DFT results

Task: estimate the PBEsol+D3(BJ) result for tetragonal Cs2SrF4 (space group #139) (remark: without LO-TO splitting).
Answer: highest zone-center phonon 441 cm⁻¹

Q: What does hybrid DFT (HSE06) give for TiAl3-type Pd3In (space group I4/mmm) (+1% biaxial strain in the (110) plane) (remark: without LO-TO splitting)?
A: The highest zone-center phonon is 195 cm⁻¹.